Calculated properties

Within r²SCAN, an N vacancy decorated with 2 F atoms in the interfacial region of SiO₂ on GaN(11̄00) (0.5 Å from interface 1 on the GaN side) (remark: one site in one model; a metastable level in HSE06; its depth differs with its charge; the same calculation in HSE06 missed its lab check) is found to have a trap energy ET − EV for the 0/-1 transition, with respect to the GaN valence band of 1.92 eV.

nitrogen vacancy (V_N) in the vicinity of the Al₂SiO₅/GaN(0001) interface (4.1 Å into the GaN from interface 1 (Ga-face (0001) GaN against Al₂SiO₅), site bonded to 4 Ga) was studied in TASK (remark: one site in one model; the same calculation in HSE06 missed its lab check), where its trap energy ET − EV for the +1/0 transition, with respect to the GaN valence band equals 2.51 eV and its trap energy ET − EV for the 0/-1 transition, with respect to the GaN valence band equals 2.61 eV.